Simulation summary

BO* + * → B* + O* on Al/Ir-terminated IrAl(110), with * a surface site by RPBE//rev-vdW-DF2 (remark: not checked against measurements) → reaction energy (each species adsorbed separately) 1.12 eV